- LiZrRhGe in F-43m: DFT (PBEsol) calculated energy gap 1.60 eV
- Lu2PdAl6 in P-3m1: DFT-LDA density of states N(E) averaged over approximately E_F ± 0.2 eV 0.457 states/eV per atom
- CdBe3S3Se in Pmm2: HSE06 hybrid DFT calculated lowest direct band-gap energy E_dir 3.627 eV
- BeCdHg3S5 in R3m: HSE06 hybrid DFT calculated lowest direct band-gap energy E_dir 1.106 eV